| formula | space group | method | result |
|---|---|---|---|
| yttrium nickel copper arsenide Y2Ni3CuAs4 | #115 | r²SCAN | nearest neighbours (Ni–As) 2.32 Å; nearest neighbours (Cu–As) 2.43 Å; nearest neighbours (Y–As) 3.12 Å |
| Rb3AuBrCl | #11 | r2SCAN+rVV10 | nearest neighbours (Rb–Br) 3.26 Å; nearest neighbours (Rb–Cl) 3.26 Å; nearest neighbours (Rb–Au) 3.53 Å |
| sodium copper oxide Na4CuO3 | #9 | r²SCAN | nearest neighbours (Cu–O) 1.84 Å; nearest neighbours (Na–O) 2.21 Å |
| thallium copper tin telluride TlCuSnTe3 | #11 | r2SCAN+rVV10 | nearest neighbours (Cu–Cu) 2.54 Å; nearest neighbours (Cu–Te) 2.58 Å; nearest neighbours (Sn–Te) 2.94 Å; nearest neighbours (Tl–Te) 3.40 Å |
| Cu3Zn2Ga8 | P2/m | r²SCAN | nearest neighbours (Cu–Ga) 2.50 Å; nearest neighbours (Zn–Ga) 2.52 Å |
| thallium tantalum selenide Tl4Ta2Se11 | #2 | r2SCAN+rVV10 | nearest neighbours (Se–Se) 2.37 Å; nearest neighbours (Ta–Se) 2.43 Å; nearest neighbours (Tl–Se) 3.04 Å |
| Mg-Hf-Ir-Al compound MgHfIrAl | #216 | r²SCAN | nearest neighbours (Hf–Ir) 2.77 Å; nearest neighbours (Ir–Al) 2.77 Å; nearest neighbours (Mg–Hf) 2.77 Å |
| C12H22N10O8 | #2 | r2SCAN+rVV10 | nearest neighbours (H–O) 0.98 Å; nearest neighbours (H–N) 1.03 Å; nearest neighbours (C–H) 1.09 Å; nearest neighbours (O–N) 1.24 Å; nearest neighbours (N–N) 1.27 Å; nearest neighbours (C–N) 1.35 Å |
| V-Ni-Zn compound VNi5Zn4 | #123 | r²SCAN | nearest neighbours (Ni–Zn) 2.49 Å; nearest neighbours (V–Ni) 2.53 Å |
| CuHgSBr | #55 | r²SCAN | nearest neighbours (Cu–S) 2.24 Å; nearest neighbours (Hg–S) 2.41 Å; nearest neighbours (Cu–Br) 2.42 Å |
| LaZr4S8 | R-3m | r²SCAN | nearest neighbours (Zr–S) 2.57 Å; nearest neighbours (La–S) 2.85 Å |
| Nd-Ni-Ga compound NdNiGa2 | #65 | r²SCAN | nearest neighbours (Ni–Ga) 2.38 Å; nearest neighbours (Nd–Ga) 3.17 Å |